Simulation summary

Formula; Symmetry; Case; Functional; Result
YCoGe2; Cmcm, No. 63; r2SCAN structure, axes c < a < b; DFT (PBEsol); "ρ₀λ product along a (constant mean free path approximation) 11.5 ×10⁻¹⁶ Ω m²; ρλ along the b axis at constant λ 34.7 ×10⁻¹⁶ Ω m²; product of bulk resistivity and electron mean free path for current along c, with constant mean free path 9.25 ×10⁻¹⁶ Ω m²; resistivity-mean free path product ρλ in the constant-λ approximation (from the orientationally averaged conductivity) 13.4 ×10⁻¹⁶ Ω m²"
Pt5AlP; P4/mmm; r2SCAN structure; r2SCAN + spin-orbit coupling; "ρ₀λ product along a (constant mean free path approximation) 50.5 ×10⁻¹⁶ Ω m²; product of bulk resistivity and electron mean free path for current along c, with constant mean free path 31.5 ×10⁻¹⁶ Ω m²; resistivity-mean free path product ρλ in the constant-λ approximation (from the orientationally averaged conductivity) 42.0 ×10⁻¹⁶ Ω m²"
Mo3S4; R-3; r2SCAN structure; r2SCAN + spin-orbit coupling; "ρ₀λ product along a (constant mean free path approximation) 38.1 ×10⁻¹⁶ Ω m²; product of bulk resistivity and electron mean free path for current along c, with constant mean free path 33.2 ×10⁻¹⁶ Ω m²; resistivity-mean free path product ρλ in the constant-λ approximation (from the orientationally averaged conductivity) 36.3 ×10⁻¹⁶ Ω m²"
Zr2NiP; P21/m; r2SCAN structure, axes b < a < c; DFT (PBEsol); resistivity-mean free path product ρλ in the constant-λ approximation (from the orientationally averaged conductivity) 16.8 ×10⁻¹⁶ Ω m²